Calculated properties

LiLuMg18Se16S4 (space group P3m1) was studied in r2SCAN+rVV10, where its density equals 4.16 g/cm³, its energy above competing phases equals 26 meV/atom and its cohesive energy equals 3.89 eV/atom. Within r2SCAN+rVV10, ordered Sn₀.₅Ge₀.₅Se₀.₅S₀.₅ (space group R3m, rhombohedral) is found to have a density of 5.05 g/cm³, an energy above competing phases of 57 meV/atom and a cohesive energy of 3.66 eV/atom.